Computed values

With r2SCAN+rVV10, we obtain for K3CeY3Te8 (R-3m) a Vzz(K) of -0.85 ×10²¹ V/m², an EFG asymmetry parameter η at the K site of 0.26, a magnitude of CQ(K) of 1.24 MHz, a highest NQR transition frequency for K of 0.625 MHz, a Vzz(Y) of 0.20 ×10²¹ V/m² and an EFG asymmetry parameter η at the Y site of 0.26.
With r2SCAN+U+rVV10, we obtain for monoclinic CrF4 (P21/c) an effective hole mass in the layer plane of 14 m₀, a mdh* of 16 m₀, a valence band effective density of states Nv at 300 K of 1.5e+21 cm^-3, an energy separation to the next valence band of the same spin of 0.00 eV and an energy distance to the opposite-spin VBM of 1.65 eV.